Simulation summary

TiIr₃ (P6₃/mmc), (10-10) slab, 9.5 Å film by PBEsol → E_surf 2.90 J/m²